First-principles data

| formula | space group | case | method | remark | result |
|---|---|---|---|---|---|
| YNi2Ge2 | I4/mmm, no. 139 | - | r2SCAN meta-GGA | not checked against measurements | Fermi surface area (both spin channels included) 27.3 Å⁻²; average Fermi velocity 5.49 ×10⁵ m/s; DOS at EF 0.596 states/(eV atom) |
| amorphous InGaZnO_x (In/Ga/Zn molar ratio 2/1/3) | - | Zn atom (bonded to 4 O and 1 H; to 4 O without the defect; 1.86 Å from the defect) at interstitial H (charge -1; as H on metal; nearest metals Zn at 1.6 Å, Zn at 1.9 Å, Zn at 2.8 Å, Zn at 3.0 Å and In at 3.1 Å) | LAK on r2SCAN geometries | such values missed their lab check; a learned potential made the glass; the structure isn't a minimum in HSE06; usually not the lowest form at this charge | electric quadrupole interaction constant C_Q(⁶⁷Zn) -18.1 MHz |
| TiN(100) (clean surface) | - | tricarbonyl(2,3-dimethylbutadiene)ruthenium adsorbed on a full inhibitor layer of 3-hexyne (bound by hexyne → C6H9* + ½ H2; 2.8 per nm²), less one molecule per cell,, 1.78 nm² cell | r2SCAN+rVV10 | its electronic state is in doubt; the adsorbed precursor has a lower state, perhaps behind a barrier | nearest-neighbour distance from the molecule's O to surface Ti 2.27 Å; height of the precursor's Ru relative to the undisturbed layer's topmost non-H atom 0.5 Å; net Bader charge of the adsorbed molecule -0.06 e |
| amorphous InGaZnO_x (In/Ga/Zn molar ratio 2/2/1) | - | O atom (bonded to 1 In, 1 Ga and 1 Zn at 1.81 to 2.20 Å), defect-free, quenched sample 3 | r2SCAN meta-GGA | such values missed their lab check; a learned potential made the glass | ¹⁷O QCC (C_Q) 5.46 MHz; quadrupolar asymmetry 0.04 |
| Li2Tl | Cmcm | r2SCAN structure, axes a < c < b | r2SCAN + Boltzmann transport with a constant mean free path | not checked against measurements | Δρ⊥/ρ0 (orbital, averaged over three axes, Bλ = 100 T·nm) 1.6 %; Δρ⊥/ρ0 (orbital, averaged over three axes, Bλ = 1000 T·nm) 37 %; ordinary (orbital) longitudinal magnetoresistance averaged over three axes at a field–mean-free-path product of 100 T nm 0.49 %; ordinary (orbital) longitudinal magnetoresistance averaged over three axes at a field–mean-free-path product of 1000 T nm 14 % |
| bare Mo(110) surface | - | reaction [C4H10N]* + MoCl5 → Cl* + [C4H10N]MoCl4* at a full inhibitor layer of butylamine (bound by BuNH2 → C4H10N* + ½ H2; 5.9 per nm²), less one molecule per cell,, 1.54 nm² cell, gas at 10 Pa | transition-state theory on optB88-vdW//r2SCAN+rVV10 | not checked against measurements; from a constrained structure, not a true saddle; the top may be a constrained point on the way into the layer; with estimated vibrations | lg of the reactive collision probability at the surface at 400 °C 0.0 |
| interstitial C near the interface of SiO2 with the ±c faces of 4H-SiC | - | 2.1 Å into the amorphous SiO2 from interface 1, the Si face, (0001), of 4H-SiC against SiO2, bonded to 1 O at charge +2, bonded to 1 H + 1 O + 1 Si at charge -1 | HSE06 hybrid DFT | one site in one model; shallow levels aren't counted; the defect moves or rebonds away from this site; its depth differs with its charge | lowest-formation-energy charge state with the Fermi level at the valence band edge of 4H-SiC 2 e |
| Sc-doped, O-deficient tetragonal ZrO2 (P42/nmc) with Sc on 6.25% of cation sites and compensating vacancies on 1.56% of O sites | - | clamped to the polar phase's (111) plane at -2% biaxial strain, in its own lowest orientation, one quasi-random Zr30Sc2O63 cell | HSE06 on r2SCAN+rVV10 geometries | not checked against measurements | calculated band gap Eg (counting any defect levels) 5.61 eV |
| the gas-phase reaction SiBr3CH3 → SiBr2CH2 + HBr | - | - | r2SCAN+rVV10//PBE0-D3(BJ) | the same calculation in ωB97M-V missed its lab check on main-group barriers; the saddle lies below the separated products | ΔH‡ at 298 K for one step 303.1 kJ mol⁻¹ |
| wurtzite AlN with Y on 16.7% of the cation sites | - | (0001) film at -3% biaxial strain, one quasi-random Al40Y8N48 cell | r2SCAN+rVV10 | not checked against measurements | a-axis length 3.127 Å; c-axis lattice constant 5.195 Å |
| Fe + Xe system (two neutral atoms in free space) | - | lowest electronic state found, spin-unrestricted | scalar-relativistic r2SCAN | - | number of spin-up minus spin-down electrons with the atoms 0.7 Å apart 0.00; number of spin-up minus spin-down electrons with the atoms 0.8 Å apart 0.00; number of spin-up minus spin-down electrons with the atoms 0.9 Å apart 0.00; number of spin-up minus spin-down electrons with the atoms 1 Å apart 0.00; number of spin-up minus spin-down electrons with the atoms 1.1 Å apart 0.00; number of spin-up minus spin-down electrons with the atoms 1.2 Å apart 2 |
| Zn and Hf co-doped wurtzite GaN (8.33% and 8.33% of cation sites, respectively) | - | (0001) film at -2% biaxial strain, one quasi-random Ga40Zn4Hf4N48 cell | r2SCAN+rVV10 | - | average Bader charge per Ga atom 1.67 e; average Bader charge per Zn atom 1.12 e; average Bader charge per Hf atom 2.32 e; average Bader charge per N atom -1.67 e |
| elementary step W(CH3)5* + * → W(CH3)4* + CH3* on tetragonal WSi2(112) with Si termination | - | - | rev-vdW-DF2 | further bonds break past the saddle | W-C separation at the saddle point for the dissociating bond 2.90 Å; ν_imag of the transition state (magnitude, slab frozen) 86 cm^-1; Bader charge on the adsorbate in the transition state (net) -0.88 e; ZPE correction to Ea,fwd -0.03 eV |
| indium phosphide (InP) | F-43m, no. 216 | in uniaxial strain normal to (111), lateral lattice held | r2SCAN meta-GGA | - | interatomic distance of the most elongated In-P neighbor pair at 0% strain in tension 2.558 Å; interatomic distance of the most elongated In-P neighbor pair at 1.2% strain in tension 2.576 Å; interatomic distance of the most elongated In-P neighbor pair at 3% strain in tension 2.605 Å; interatomic distance of the most elongated In-P neighbor pair at 6% strain in tension 2.660 Å; interatomic distance of the most elongated In-P neighbor pair at 9% strain in tension 2.727 Å; interatomic distance of the most elongated In-P neighbor pair at 12% strain in tension 2.811 Å |
| formation of the RhCl⁺/Cl⁻ ion pair in electron collisions with free RhCl2 molecules | - | - | B2GP-PLYP-D3(BJ)//ωB97X-D3(BJ) | not checked against measurements | thermochemical onset at 0 K 8.53 eV |
| InGaZnO4 (amorphous, low density, 5.24 g/cm³) | - | Zn atom (neighbours O at 1.97, 1.98, 2.04 and 2.11 Å; H at 1.69 Å; nearest metal Zn at 2.93 Å; 1.69 Å from the defect) at interstitial H (charge 0; as H on metal; nearest metals Zn at 1.7 Å, In at 2.2 Å, Zn at 2.5 Å, Ga at 2.8 Å and In at 3.1 Å) | LAK on r2SCAN geometries | a learned potential made the glass; the structure isn't a minimum in HSE06; the isotropic part lacks core polarization; this form is never the stable one in HSE06 | a_iso(⁶⁷Zn) -59.2 MHz; principal ⁶⁷Zn hyperfine coupling constant of smallest magnitude -37.3 MHz; intermediate-magnitude ⁶⁷Zn A-tensor principal component -60.7 MHz; ⁶⁷Zn HFC tensor principal value of greatest magnitude -79.8 MHz |
| CH3CHO(ads) → CH3CO(ads) + H(ads) on the Ir(211) surface | - | - | RPBE//rev-vdW-DF2 | not checked against measurements | reaction energy with each species adsorbed separately -0.88 eV |
| amorphous Ga2O3 (a-Ga2O3) | - | O atom (bonded to 3 Ga; 3.72 Å from the defect) at interstitial H (charge -1; as H on metal; nearest metals Ga at 1.6 Å, Ga at 2.8 Å, Ga at 2.9 Å, Ga at 3.0 Å and Ga at 3.2 Å) | HSE06 on r2SCAN geometries | such values missed their lab check; a learned potential made the glass; usually not the lowest form at this charge | ¹⁷O QCC (C_Q) 5.82 MHz |
| clean Si(001)-2×1 | - | reaction SnH4(g) → SnH3* + H* (dissociative adsorption) at neighbouring atoms of two dimers in one row (bare Ge and bare Ge), 2.36 nm² cell | r2SCAN+rVV10 | this method missed its lab check on barriers; a barrierless path may exist; a state with two lone dangling bonds may have a lower, spin-polarized form | activation energy from the adsorbed state 0.18 eV; apparent barrier referenced to separated reactants -0.40 eV; barrier for the reverse reaction 1.50 eV |
| ruthenium (Ru) | P63/mmc, no. 194 | under a constant hydrostatic tension of 2 GPa, in tension along [0001], other stresses relaxed, stress and strain counted from the hydrostatic state | r2SCAN meta-GGA | not checked against measurements; approximate; only a few wavevectors were tested | σ_true at first loss of stability (by phonon softening) 33.1 GPa; tensile engineering strain at first instability 7.0 % |
| the reactant complex of the gas-phase ligand exchange IrCl(CO)3 + Al(CH3)3 → Ir(CH3)(CO)3 + Al(CH3)2Cl | - | singlet | PBE0-D3(BJ)//ωB97X-D3(BJ) | not checked against measurements | ΔH(298 K) relative to separated reactants -51.7 kJ mol⁻¹ |
| one Al atom on free-standing monolayer 1H-MoS2 with two neighbouring empty S columns | - | - | HSE06+rVV10 on r2SCAN+rVV10 geometries | not checked against measurements; leaving the opening costs more | through-sheet diffusion barrier from the deepest site 1.02 eV |
| bare Co(0001) | - | surface Co atom (bonded to 9 Co, and to Si of the adsorbate; level with the adsorbate-free surface's top heavy atom; one of 2 alike) beside the adsorbed product of the step SiMe3* → SiMe2* + Me* (earlier: SiMe3(NMe2) dissociates at its bond to NMe2), coverage 1.19 per nm² | RPBE ΔSCF on r2SCAN+rVV10 geometries | its lab check passed, but had no case like this; the product may have lower forms; about the mean of a spin-split line | Co 2p3/2 binding energy shift relative to the substrate peak -0.07 eV |
| vacuum-separated HfO2 (111) slab containing 5 cation planes and constructed from the nonpolar orthorhombic structure (space group Pbcn) | - | indexed on a 4.9 × 5.7 × 5.2 Å cell, with 2 H2O taken up on each face per 48 Å² cell | one-shot HSE06 on r2SCAN+rVV10 orbitals and geometries | not checked against measurements; sensitive to the arrangement of H; the k-mesh can miss a band edge | bulk-referenced electron affinity (average of the two surfaces) 1.90 eV |
| adsorption system of CF on hydroxylated ZrO2(-111) (monoclinic phase), 4.5 bridging OH nm^-2 | - | coverage 0.75 per nm², reacted: split into CO (with O from the surface, on Zr) and F (on Zr), 1 C-F bond opened | rev-vdW-DF2//r2SCAN+rVV10 | not checked against measurements; other products may be lower | reactive chemisorption energy, gas-phase reference (negative = exothermic) -3.62 eV |
| Li and Ta co-doped wurtzite AlN (4.17% and 4.17% of cation sites, respectively) | - | stress-free, one quasi-random Al44Li2Ta2N48 cell, single domain | HSE06 hybrid DFT | not checked against measurements | piezoelectric tensor element e33 1.78 C/m²; piezoelectric tensor element e31 -0.61 C/m²; piezoelectric tensor element e15 -0.29 C/m²; clamped-film piezoelectric coefficient e31,f -1.22 C/m² |
| Mn substitution at W paired with a neighbouring H adatom, free-standing 2D 2H-WS2 | - | - | HSE06 hybrid DFT | a hybrid suits the metal reservoir poorly; a lower bound, as the guest's own compounds aren't counted; not checked against measurements | formation energy when neutral (W-rich, with Mn from α-Mn and H from H2 gas) 2.89 eV; formation energy when neutral (S-rich, with Mn from α-Mn and H from H2 gas) 0.15 eV |
| amorphous indium zinc oxide with an atomic In:Zn ratio of 2:1 | - | O vacancy holding one H (charge 0; as H on metal; the missing O was bonded to 4 In; nearest metals In at 2.0 Å, In at 2.2 Å, In at 2.2 Å, In at 2.7 Å and Zn at 3.6 Å) | LAK on r2SCAN geometries | not checked against measurements; a learned potential made the glass; it may ionize in a larger cell; this form is never the stable one in HSE06 | square root of the second central moment of the full EPR spectrum due to In, Ga and H hyperfine interactions 249.0 mT; rms width of the whole ESR spectrum from In, Ga and H hyperfine coupling with the dominant nucleus omitted 124.3 mT; normalized participation ratio of the spin density (~170-atom cell) 0.064 |
| Al(acac) adsorbed on Rh(111) | - | acac: acetylacetonate | optB88-vdW//rev-vdW-DF2 | the same calculation in rev-vdW-DF2 missed its lab check | formation energy relative to Al(s), CH4(g), H2O(g) and H2(g) 1.42 eV |
| Si(100) (2×1) reconstructed surface with every dimer atom capped by one H | - | reaction Si-H* + MoCp2H2 → Si-MoH2(C5H5)* + CpH (MoCp2H2 = bis(cyclopentadienyl)dihydridomolybdenum), 1.18 nm² cell, gas at 10 Pa | transition-state theory on optB88-vdW//r2SCAN+rVV10 | r2SCAN+rVV10 missed its lab check on sticking probabilities; a higher saddle may lie on the way; a lower path may exist; with estimated vibrations | activation energy of the reaction from the adsorbed state, from the local Arrhenius slope at 250 °C 1.46 eV; decadic logarithm of the rate coefficient in s⁻¹ for reaction out of the adsorbed state at 250 °C -1.3; log10 of the reverse rate constant in s⁻¹ at 250 °C 9.7; lg of the reactive collision probability at the surface at 250 °C -13.1 |
| Sc-doped polar orthorhombic Hf0.5Zr0.5O2 (Pca2₁) with Sc on 6.25% of cation sites and charge-compensating vacancies on 1.56% of O sites | - | (001) film at +2% biaxial strain, one quasi-random Hf15Zr15Sc2O63 cell, uniform polarization reversal with oxygen crossing the cation planes, through Pbcm | DFT-LDA | the same calculation in r2SCAN+rVV10 missed its lab check; real films switch at far lower fields | forward intrinsic coercive field (maximum-slope estimate from the switching path) 16.3 MV/cm; intrinsic Ec from the steepest slope of the path (backward) 16.0 MV/cm |
| an isolated pair of neutral S and Sn atoms | - | lowest electronic state found, head-on collision, by centre-of-mass energy | scalar-relativistic PBE0 | not checked against measurements | r_min(E = 1000 eV) 0.572 Å; r_min(E = 3000 eV) 0.3861 Å |